Computed values

- ZrCu4Cd [F-43m], face: (1 0 0): r2SCAN, with faces that a learned potential relaxed and DFT didn't nanoparticle formation energy ΔE_f at a size of 5 nm, using slab models relaxed only with a machine-learned interatomic potential 0.045 eV atom⁻¹
- CuCoO2(201) slab [P4_2/mmc]: r2SCAN+U γ_surf 1.2 J/m2
- TlNi3S4 [Fmm2]: r2SCAN meta-GGA volume per atom 23 Å³ per atom
- CaLa2Co2Si3O12 [I41/acd]: r2SCAN+U bulk modulus B_0 152 GPa
- Na2SrO2 [P-3m1]: r2SCAN meta-GGA high-frequency dielectric constant 3.10, frequency of the softest optical mode at the Brillouin-zone center 138 cm⁻¹, highest zone-centre phonon wavenumber with the longitudinal-optical (LO) correction 477 cm⁻¹
- NiAl2O [I-4m2]: r2SCAN meta-GGA crystal density 4.51 g cm⁻³, energy above the lowest-energy combination of other phases 299 meV atom⁻¹, atomisation energy per atom 5.13 eV atom⁻¹, electronic DOS g(E_F) 0.26 per eV per atom
- LaNiSb [P6_3/mmc]: r2SCAN meta-GGA volume per atom 24 Å³ per atom
- Pd3Pb3Bi4 [Fmmm]: r2SCAN+rVV10 magnetic moment per atom 0.0 μB per atom
- Cs2Ca2BiSb [Pmma]: the study of doping limits (r2SCAN+rVV10, against HSE06's band edges) n-type pinning energy below the CBM -0.69 eV, lowest Fermi level attainable by p-type doping, referenced to the VBM 0.00 eV
- Si16BC14N [I-42m]: r2SCAN meta-GGA formation energy from the elements -0.3 eV atom⁻¹
- Sb2Si2O7 [P-1]: r2SCAN meta-GGA (remark: without LO-TO splitting) highest phonon wavenumber at q = 0 (without LO–TO splitting) 1121 cm⁻¹
- Sr9Bi2Te6 [P21/c], (10-1) surface: r2SCAN+rVV10 γ_surf 0.5 J/m2